We ran r²SCAN on a C dangling bond (backed by three Si) with added Br near the interface of SiO2 on the polar faces of 4H-SiC (0.9 Å into the 4H-SiC from interface 2, the C face, (000-1), of 4H-SiC against SiO2) (remark: one site in one model; the site was built around H, so may be tight; a lower structure may be missing; its depth differs with its charge; not checked against measurements) and found that its detachment energy of bromine as a free atom, with the charge state staying at 0 is 1.48 eV, its energy required to remove the bound Br as a free atom when the Fermi level lies at the 4H-SiC valence band maximum (VBM) is 1.48 eV, its Br binding energy relative to the gas-phase atom (positive when bound, E_F midway between the VBM and CBM of 4H-SiC) is 1.48 eV and its E_bind(Br) (isolated-atom reference, exothermic positive, E_F = E_CBM of 4H-SiC) is 0.33 eV.

We ran PBEsol ΔSCF on r2SCAN+rVV10 geometries on a surface O atom (bonded to 2 Zn, and to Si of the adsorbate; 0.2 Å above the adsorbate-free surface's top heavy atom) beside the adsorbed product of the step Si2Cl6 → SiCl3* + SiCl3* (SiCl3 = trichlorosilyl) on bare wurtzite ZnO(10-10) (coverage 0.75 per nm²) (remark: its lab check passed, but had no case like this; the product may have lower forms) and found that its E_B(O 1s) (adsorbate-free surface E_vac = 0, calibrated to one experimental line) is 536.81 eV and its O 1s BE shift from the substrate signal is 1.20 eV.

We ran binary-encounter-Bethe (BEB) theory on G0W0 levels//ωB97X-D3(BJ) on gaseous IrCl(PF3)2 (name: chlorobis(trifluorophosphine)iridium) (remark: not checked against measurements) and found that its Maxwellian electron-impact ionization rate coefficient at T_e = 2 eV is 4.6e-16 m³/s, its Maxwellian electron-impact ionization rate coefficient at T_e = 3 eV is 3.6e-15 m³/s, its Maxwellian electron-impact ionization rate coefficient at T_e = 5 eV is 2.3e-14 m³/s and its Maxwellian electron-impact ionization rate coefficient at T_e = 10 eV is 1.3e-13 m³/s.

We ran r²SCAN on a defect pair of F incorporated on the O sublattice and Y incorporated on the Hf sublattice in ordered Hf0.5Zr0.5O2 in Pc (polar orthorhombic phase, Hf and Zr in alternate (001) planes, charge 0, on the O site with 2 Hf at 2.04 to 2.13 Å and 1 Zr at 2.17 Å, atom: Y with 1 F at 2.20 Å and 6 O at 2.20 to 2.33 Å, part of the defect) and found that its ground-state q_Bader(Y) is 2.25 e.

When a Zr atom (in C9H24N3Zr; bonded to 3 N, H and C, and to 2 O of the surface) of reacted Zr(NEtMe)4 (split into C9H24N3Zr (on Mo and O) and C3H8N (on Mo)) on Mo(110) with half a monolayer of O adsorbed at three-fold hollows in a (2×1) pattern (coverage 0.55 per nm²) is calculated with r2SCAN+rVV10 (remark: other products may be lower), the shortest Zr–N bond is 2.07 Å, the longest Zr–N bond is 2.38 Å, the interatomic distance between bonded Zr and H atoms is 2.19 Å, the interatomic distance between bonded Zr and C atoms is 2.55 Å, the shortest adsorbate–surface Zr–O distance is 2.20 Å and the maximum bond length r_max(Zr–O_surf) is 2.33 Å.

When a defect pair of Be incorporated on the Si sublattice and Ti incorporated on the Si sublattice in 4H-silicon carbide (4H polytype, charge 0, spin 1, on the hexagonal site of Si and the quasi-cubic site of Si, about Cs symmetry, nucleus: Si with 4 C at 1.87 to 1.90 Å, 1.87 Å from the atom with the most spin, mean of 2 alike) is calculated with HSE06 (remark: rough, as it's sensitive to the k-mesh; the isotropic part lacks core polarization), the A_iso(²⁹Si) is 12.6 MHz and the ²⁹Si dipolar hyperfine coupling T (A∥ = a_iso + 2T) is -1.31 MHz.

We ran B3LYP-D4/C-PCM with no outer waters on aqueous [Pd(C2H3N3)2(H2O)2]²⁺ (square planar, singlet, ligand bound by 2 ring N, protonated at ring N ×2; ligand, in any protonation state: 1,2,4-triazole) and found that its internuclear distance between the most positively charged H and the O bonded to it is 0.974 Å, its vibrational ZPE is 463.5 kJ/mol and its number of atoms coordinated to Pd is 4.

When the gas-phase transition state leading from Ni(CO)3 and H2S to the oxidative-addition product NiH(SH)(CO)3 (singlet path) is calculated with ωB97X-D3(BJ), the interatomic distance R(S-H) of the cleaving bond is 3.02 Å, the S–H Mayer BO (bond being broken) is 0.00, the Ni-S distance (forming bond) is 2.34 Å, the Mayer bond order between the bond-forming Ni and S atoms is 0.71, the Ni-H distance (forming bond) is 1.45 Å and the Mayer bond order between the bond-forming Ni and H atoms is 0.74.

We ran r2SCAN+rVV10 on r2SCAN geometries on one impact of a neutral 25 eV Kr atom on bare alpha-quartz SiO2(0001) capped by Si–O–Si bridges (incident along the normal, aimed at a point 0.1 Å from the highest Si atom, on a line that passes 1.57 Å from O at the top and 1.51 Å from O 0.1 Å below the top, slab at 0 K, at the moment of the greatest force on the projectile) (remark: not checked against measurements; one trajectory, not a mean) and found that its potential energy relative to the slab at rest and the projectile at infinity is 12.99 eV.

We ran B3LYP-D4/C-PCM on the first transition state in the aqueous cleavage of the Si-O bond of Si(OH)2F-OSi(OH)3 (a cluster model of SiO2) by HF (6 further explicit waters, etchant at 1 mol/L, associative path; at this point: Si-F forms) and found that its r(Si–O_leaving) is 1.620 Å, its modulus of the imaginary frequency ω_i is 180 1/cm, its Si-F distance (forming bond) is 2.211 Å and its attack angle relative to the bond to the leaving group is 84 °.

When a Ga atom (bonded to 5 O at 1.83 to 2.03 Å) in a-GaZnO (Ga:Zn = 5:1) (defect-free, quenched sample 5) is calculated with r²SCAN (remark: such values missed their lab check; a learned potential made the glass), the gallium-71 quadrupolar coupling C_Q is 17.8 MHz and the EFG tensor asymmetry is 0.57.

We ran B3LYP-D4/C-PCM on the second transition state in the aqueous cleavage of the Nb-N bond of NbO(OH)2-NHNbO(OH)2 (a cluster model of the oxidised surface of a nitride of Nb) by F⁻ (3 further explicit waters, etchant at 1 mol/L, a path on which the metal first binds the new group; at this point: Nb-N breaks) and found that its modulus of the imaginary frequency ω_i is 42 1/cm.

When a defect pair of substitutional Pt and substitutional Te in silicon (Si) (in its lowest form at each charge) is calculated with HSE06 (remark: the spin is unsure), the lowest principal value of the force dipole tensor at defect charge q = 0 (positive when it dilates the crystal) is -3.6 eV, the second-largest principal component of the elastic dipole tensor for charge state 0 (positive if the defect expands the lattice) is 11.6 eV and the largest eigenvalue of the defect force-dipole tensor at charge 0 (positive when the defect expands the lattice) is 11.8 eV.

We ran HSE06-D3(BJ)//r2SCAN+rVV10 with a CCSD(T) cluster correction on the etch step (*N)2(*NH)SiF + HF(g) + NH3(g) → (*N)(*NH)SiF2 + *NH + NH3(g) (HF breaking the Si-N back bond (to *N), with NH3 as the proton's relay) on β-Si3N4(0001) surface with 6.0 OH groups and 6.0 NH groups per nm² (1.50 nm² cell) (remark: r2SCAN+rVV10 missed its lab check on barriers; a proton is already shared or passed in the adsorbed state; the surface is metastable, as it has a lower form) and found that its E_a (from the adsorbed state) is 1.16 eV.

We ran HSE06 on r2SCAN geometries on an O atom (neighbours Ga at 1.90 Å (which has 4 O), Zn at 1.97 Å (4 O), Zn at 2.02 Å (4 O), Zn at 2.09 Å (4 O); 1.88 Å from the defect) at an O vacancy (charge +2; the missing O was bonded to 1 Ga and 2 Zn; nearest metals Zn at 1.8 Å, Ga at 2.4 Å, Zn at 2.5 Å, Zn at 2.7 Å and Ga at 2.8 Å) in amorphous phase of In-Ga-Zn-O with 1:3:6 cation stoichiometry (remark: such values missed their lab check; a learned potential made the glass; includes a lasting rearrangement of the glass; the sign means little, as η is near 1) and found that its ¹⁷O NMR quadrupolar coupling parameter C_Q is -2.90 MHz and its EFG tensor asymmetry is 0.77.

We ran HSE06 on a defect pair of Mg incorporated on the Ga sublattice and a vacant Ga site in gallium(III) nitride (GaN) (net spin 2 μB at charge +2 and 1 μB at charge +1) (remark: the same atoms are lower as another defect; from an extrapolated curve; such values missed their lab check) and found that its reorganization energy in charge state +2, from the optimized geometry of charge state +1 is 0.68 eV and its Huang–Rhys factor in charge state +2, starting from the geometry of charge state +1 is 18.

When V dopant at an Ti lattice site, cation-plane coherent TB on (111), in titanium mononitride (TiN) in Fm-3m is calculated with RPBE on r2SCAN geometries (remark: not checked against measurements), the E_seg at the site nearest the fault plane, negative for binding is -0.080 eV and the fault segregation energy on the r2SCAN ground-state site near the fault, not the most stable site in this method, negative means binding is 0.037 eV.

We ran rev-vdW-DF2 on an ordered monolayer of the sulfonic acid C18H38O3S (R-SO3H → RSO3* + H*, R = octadecyl, H* on a surface anion) on bare β-Ga2O3(010) (1.46 molecules per nm², 1 per cell) (remark: not checked against measurements; the uncoated surface has a lower, rebuilt form) and found that its SAM formation energy per molecule vs the unfunctionalized surface and gas-phase precursor (negative if exothermic) is -4.65 eV and its monolayer formation energy per unit area from the uncoated surface and the gas (negative if favourable) is -6.8 eV/nm².

When an ordered monolayer of the sulfonic acid C6H6O3S (R-SO3H → RSO3* + ½ H2, R = phenyl) on pristine (110) face of NiAl (3.46 molecules per nm², 2 per cell) is calculated with optB88-vdW on rev-vdW-DF2 geometries (remark: not checked against measurements; noisy by about 0.05 eV), the work function of the bare surface is 4.89 eV.

We ran rev-vdW-DF2//r2SCAN+rVV10 on the removal of one surface atom as GaBr3(g) on Br-covered GaAs(110) at a coverage of 3.0 Br atoms/nm², starting from the clean surface (1.35 nm² cell) (remark: not checked against measurements; a rebuilt layer, which a real surface needn't reach; an upper bound) and found that its removal energy at the easiest site found, with any ligands taken from the surface is 3.89 eV.

We ran RPBE on rescaled rev-vdW-DF2 geometries on a single Nb-for-Ni substitution 1.6 Å under the mixed Ni–Si termination of NiSi(010) (axes b < a < c) (remark: the same calculation in rev-vdW-DF2 missed its lab check on pure metals; metastable, as a structure with a displaced host atom lies lower) and found that its formation energy of substitutional Nb on the Ni site, referenced to solid Nb and ferromagnetic solid Ni is 0.78 eV and its segregation energy ΔE_seg referenced to a like site 5.0 Å beneath the surface (negative values favour this site) is -1.04 eV.

When a Ga atom (bonded to 5 O; 2.61 Å from the defect) at an O vacancy holding two H (charge +2; as one H on metal and a hydroxyl; the missing O was bonded to 2 In, 1 Ga and 1 Zn; nearest metals Zn at 1.8 Å, Ga at 1.9 Å, In at 2.8 Å, In at 2.8 Å and In at 3.2 Å) in amorphous phase of In-Ga-Zn-O with 3:2:1 cation stoichiometry is calculated with r²SCAN (remark: not checked against measurements; a learned potential made the glass; without the cell's charged background, about 0.2 eV higher per unit of positive charge; with the core hole its sign may differ), the Ga 1s XPS binding energy shift (initial-state approximation) referenced to the mean of all Ga sites in the defect-free film is 0.28 eV and the Ga 1s binding energy shift in the initial-state approximation, relative to the same atom without the defect is 0.32 eV.

When an isolated [110] wire in vacuum, 0.92 nm in diameter, of triniobium aluminide (Nb3Al) in Pm-3n (28 atoms per repeat, as Al7Nb21, 300 K, current along the wire) is calculated with PBEsol + non-self-consistent spin-orbit coupling on rescaled r2SCAN geometries (remark: not checked against measurements; functionals differ widely on its moments; run without spin, though it may be magnetic), the ballistic conductance is 1.33 G₀, the specific ballistic conductance G_b/A is 0.156 ×10¹⁵ S/m², the area-normalized ballistic conductance relative to bulk is 0.167 and the bulk-normalized conductivity (CRTA, same τ as bulk) is 0.0487.

When ZrF4(g) + 4 SiH4(g) → ZrSi2(s) + 2 SiF2(g) + 8 H2(g) is calculated with r2SCAN+rVV10//rev-vdW-DF2 (remark: this method missed its lab check, putting depositions too far uphill), the reaction energy without zero-point or thermal corrections is 2.47 eV, the free energy of reaction, ΔG_r, at 200 °C and a partial pressure of 1 bar for each gas is -0.51 eV, the free energy of reaction, ΔG_r, at 300 °C and a partial pressure of 1 bar for each gas is -1.07 eV and the free energy of reaction, ΔG_r, at 400 °C and a partial pressure of 1 bar for each gas is -1.64 eV.

We ran ωB97X-D3(BJ) on the vapor-phase oxidative addition (OA) step Pt(CH3)2(CO)2 + Si2H6 → Pt(SiH3)2(CH3)2(CO)2 and found that its net charge on the Pt atom in reactant 1 by Hirshfeld partitioning is 0.27 e, its bond length r(Si–Si) for the reacting bond of reactant 2 is 2.33 Å, its Mayer bond order of the reactive silicon–silicon bond in reactant 2 is 0.95 and its q_Hirshfeld(Si) at the reaction site in reactant 2 is 0.2 e.

We ran a mean-field microkinetic model on optB88-vdW//rev-vdW-DF2 (worse than guessing on published processes) on thermal atomic layer deposition of ruthenium from (p-cymene)(1,3-cyclohexadiene)ruthenium and H2 on the Ru(10-11) surface (doses: 10 Pa for 2 s then 100 Pa for 10 s, with 5 s purges, chd: 1,3-cyclohexadiene, cymene: p-cymene) (remark: this model missed its lab check; the model has no sink for the precursor's carbon, so any that stays limits growth; no growth of Ru; that may be false, as this functional puts deposition too far uphill) and found that its net Ru atom uptake per ALD cycle at 100 °C is 0.00 atoms/nm².

When a defect pair of In incorporated on the Hf sublattice and La incorporated on the Hf sublattice in monoclinic hafnium dioxide in P2_1/c (charge -1, spin 1/2, about C1 symmetry, nucleus: Hf with 7 O at 2.01 to 2.34 Å, 2.17 Å from the atom with the most spin) is calculated with HSE06 (remark: this charge is never the stable one; the isotropic part lacks core polarization), the ¹⁷⁷Hf Fermi contact hyperfine interaction is -25.5 MHz and the ¹⁷⁷Hf dipolar HFC A_dip (A∥ = A_iso + 2A_dip) is -0.82 MHz.

When a defect pair of C incorporated on the N sublattice and O incorporated on the N sublattice in h-boron nitride (at the measured lattice, charge +1, spin 1/2, about Cs symmetry, nucleus: B with 2 N at 1.43 Å and 1 C at 1.52 Å, 1.52 Å from the atom with the most spin) is calculated with PBEsol on HSE06 geometries, the a_iso(¹¹B) is -14.2 MHz, the ¹¹B anisotropic hyperfine constant b (A∥ = a + 2b) is -1.45 MHz, the nuclear quadrupole coupling constant of ¹¹B is 3.82 MHz and the spin density integrated over the atom's Voronoi cell is 0.023 electrons.

When the removal of one surface atom as GaCl3(g) on surface obtained by adsorbing 12.0 HCl per nm² on bare a-InGaZnO4 (1.16 nm² cell) is calculated with r2SCAN+rVV10 (remark: not checked against measurements; a rebuilt layer, which a real surface needn't reach; an upper bound; one patch of a glass that a learned potential made), the removal energy at the easiest site found, with any ligands taken from the surface is 3.35 eV.

We ran r²SCAN on an O atom (bonded to 3 In and 1 Zn; to 2 In and 1 Zn without the defect; 2.50 Å from the defect) at interstitial H (charge -1; as H on metal; nearest metals In at 1.9 Å, In at 2.0 Å, Zn at 2.3 Å, Zn at 2.8 Å and In at 3.2 Å) in amorphous phase of In-Ga-Zn-O with 3:1:2 cation stoichiometry (remark: such values missed their lab check; a learned potential made the glass; usually not the lowest form at this charge) and found that its ¹⁷O NMR quadrupolar coupling parameter C_Q is 3.24 MHz and its EFG tensor asymmetry is 0.29.

When a defect pair of Ca incorporated on the Al sublattice and Ti incorporated on the Al sublattice in aluminum nitride (AlN) (charge -1, spin 1/2, about Cs symmetry, nucleus: Ti with 4 N at 1.90 to 2.05 Å, part of the defect and with the most spin) is calculated with HSE06 (remark: transition-metal guests' couplings missed their lab check; the orbital term is left out, and may be large), the dipolar hyperfine constant T for ⁴⁷Ti (A∥ = a_iso + 2T) is 15.9 MHz.

We ran HSE06 on Bi incorporated on the Al sublattice in alpha-aluminium oxide (net spin 1 μB at charge -1 and 0 μB at charge -2) (remark: such values missed their lab check) and found that its 0 K emission peak width (FWHM) for capture of a VBM hole by the -2 charge state is 0.68 eV.